DFT results

According to ωB97X-D3(BJ), gaseous ZrCl3(dmae) (name: trichloro(2-dimethylaminoethoxo)zirconium) has a Hirshfeld charge q(Zr) of 0.61 e, a lowest Cl Hirshfeld atomic charge of -0.23 e, a highest Hirshfeld charge on any Cl atom of -0.21 e and a Hirshfeld charge on the 2-dimethylaminoethoxo ligand of 0.05 e.